compound & system & method & remark & result \\
\hline
reaction Ru(acac)2(CO)2* → Ru(acac)2(CO)* + CO* on Ru(0001) precovered with 1.3 acac per nm² & 1.59 nm² cell, acac: acetylacetonate & harmonic transition-state theory on RPBE//rev-vdW-DF2 & may be too fast, as any rise to the separated fragments isn't counted; the reactant is unbound in this method, so this means little & log10 of the forward rate constant in s⁻¹ (200 °C) 9.6; log10 of the forward rate constant in s⁻¹ (300 °C) 10.2; log10 of the forward rate constant in s⁻¹ (400 °C) 10.7 \\
the reaction MoCl4* → MoCl3* + Cl* on Mo(111) & - & harmonic transition-state theory on optB88-vdW//rev-vdW-DF2 & the same calculation in rev-vdW-DF2 missed its lab check on barriers; it probably has a faster way to split; the saddle is mainly another motion than the bond's breaking; further bonds break past the saddle & log10 of the forward rate constant in s⁻¹ (200 °C) 11.2; log10 of the forward rate constant in s⁻¹ (300 °C) 11.4; log10 of the forward rate constant in s⁻¹ (400 °C) 11.5; log10 of the backward rate constant in s⁻¹ (300 °C, per site at unit coverages) -6.6; log10 of the reaction probability per collision from the gas (300 °C) 0.0 \\
SiFCH3* → CH3* + SiF* on the Si-terminated (10-11) surface of hexagonal MoSi2 & - & harmonic transition-state theory on optB88-vdW//rev-vdW-DF2 & the same calculation in rev-vdW-DF2 missed its lab check on barriers & log10 of the forward rate constant in s⁻¹ (200 °C) 0.1; log10 of the forward rate constant in s⁻¹ (300 °C) 2.2; log10 of the forward rate constant in s⁻¹ (400 °C) 3.7; log10 of the backward rate constant in s⁻¹ (300 °C, per site at unit coverages) 2.2 \\
the reaction CH4* → CH3* + H* on Rh(111) & - & harmonic transition-state theory on rev-vdW-DF2 & this method missed its lab check on barriers & log10 of the forward rate constant in s⁻¹ (200 °C) 5.9; log10 of the forward rate constant in s⁻¹ (300 °C) 6.8; log10 of the forward rate constant in s⁻¹ (400 °C) 7.4; log10 of the backward rate constant in s⁻¹ (300 °C, per site at unit coverages) 8.0; log10 of the reaction probability per collision from the gas (300 °C) -4.5 \\
loss of one H atom from adsorbed CH3NH to the Ir(111) surface, leaving CH2NH* and H* & - & harmonic transition-state theory on optB88-vdW//rev-vdW-DF2 & the same calculation in rev-vdW-DF2 missed its lab check on barriers & log10 of the forward rate constant in s⁻¹ (200 °C) 6.8; log10 of the forward rate constant in s⁻¹ (300 °C) 7.8; log10 of the forward rate constant in s⁻¹ (400 °C) 8.5; log10 of the backward rate constant in s⁻¹ (300 °C, per site at unit coverages) 5.2 \\
the reaction Al(CH3)2BrCl* + TiBr3* → Ti(CH3)Br3* + Al(CH3)BrCl* on Al-terminated γ-TiAl(110) & - & harmonic transition-state theory on rev-vdW-DF2 & this method missed its lab check on barriers; only an estimate, as no saddle converged; further bonds break past the saddle & log10 of the forward rate constant in s⁻¹ (200 °C, per site at unit coverages) 3.4; log10 of the forward rate constant in s⁻¹ (300 °C, per site at unit coverages) 4.8; log10 of the forward rate constant in s⁻¹ (400 °C, per site at unit coverages) 5.8; log10 of the backward rate constant in s⁻¹ (300 °C, per site at unit coverages) 1.4 \\
the reaction Al(N(CH3)2)2(Cp)* → Al(N(CH3)2)2* + (Cp)* on Al/Ni-terminated NiAl(110) & - & harmonic transition-state theory on r2SCAN+rVV10//rev-vdW-DF2 & the same calculation in rev-vdW-DF2 missed its lab check on barriers & log10 of the forward rate constant in s⁻¹ (200 °C) 5.6; log10 of the forward rate constant in s⁻¹ (300 °C) 7.0; log10 of the forward rate constant in s⁻¹ (400 °C) 8.0; log10 of the backward rate constant in s⁻¹ (300 °C, per site at unit coverages) 3.7; log10 of the reaction probability per collision from the gas (300 °C) 0.0 \\
conversion of adsorbed Mo(NH2)F6 to adsorbed Mo(HF)(NH)F5 on Mo/N-terminated β-Mo2N(001) & - & harmonic transition-state theory on r2SCAN+rVV10//rev-vdW-DF2 & the same calculation in rev-vdW-DF2 missed its lab check on barriers; may include the slab's own magnetism; only an estimate, as no saddle converged & log10 of the forward rate constant in s⁻¹ (200 °C) 0.3; log10 of the forward rate constant in s⁻¹ (300 °C) 2.5; log10 of the forward rate constant in s⁻¹ (400 °C) 4.0 \\
dissociation of Ta(NH3)Br2* into Ta(NH3)Br* and Br* on N-terminated ε-TaN(10-11) & - & harmonic transition-state theory on r2SCAN+rVV10//rev-vdW-DF2 & the same calculation in rev-vdW-DF2 missed its lab check on barriers & log10 of the forward rate constant in s⁻¹ (200 °C) 11.6; log10 of the forward rate constant in s⁻¹ (300 °C) 11.8; log10 of the forward rate constant in s⁻¹ (400 °C) 11.9; log10 of the backward rate constant in s⁻¹ (300 °C, per site at unit coverages) 8.3 \\
elementary step CH3CHC(CH)CHCHCH* + * → CHCHCHCCH* + CH3CH* on Si-terminated CoSi2(111) & - & harmonic transition-state theory on r2SCAN+rVV10//rev-vdW-DF2 & the same calculation in rev-vdW-DF2 missed its lab check on barriers & log10 of the forward rate constant in s⁻¹ (200 °C) 4.7; log10 of the forward rate constant in s⁻¹ (300 °C) 6.2; log10 of the forward rate constant in s⁻¹ (400 °C) 7.3; log10 of the backward rate constant in s⁻¹ (300 °C, per site at unit coverages) 4.7 \\